Crystal & Case & Functional & Length of the shortest adsorbate-to-surface O-Cu bond [Å] \\
\hline
atomic O adsorbed on bare Cu(100) & coverage 0.99 per nm² & rev-vdW-DF2 & 1.99 \\